DFT results

SnSeS, ultrathin sheet, both in-plane lattice constants changed by +1.5% by DFT (LDA) → electron affinity 5.6 eV